DFT results

Task: estimate the r2SCAN+rVV10 result for H₂SO₄ [C2/c].
Answer: energy separation between the two highest valence bands 0.00 eV

Q: What does DFT (r2SCAN) give for Ca₃Ti₂O₇ [I4/mmm]?
A: The energy separation between the two highest valence bands is 0.04 eV.

Q: What does r2SCAN+rVV10 give for SrSnOTe [Pbcm]?
A: The energy separation between the two highest valence bands is 0.00 eV.

Q: What does DFT (r2SCAN) give for La₃PtGa₅O₁₄ [P321]?
A: The energy separation between the two highest valence bands is 0.00 eV.

Task: estimate the DFT (r2SCAN) result for Na2Zn2Si2O7 [Ama2].
Answer: energy separation between the two highest valence bands 0.00 eV

Task: estimate the DFT (r2SCAN) result for InOF [Fddd].
Answer: energy separation between the two highest valence bands 0.29 eV

Q: What does r2SCAN+rVV10 give for NaHg₂Cl₅ [P1]?
A: The energy separation between the two highest valence bands is 0.52 eV.

Task: estimate the r2SCAN+rVV10 result for C₁₈H₁₅ClN₂O₂ [P1̄].
Answer: energy separation between the two highest valence bands 0.00 eV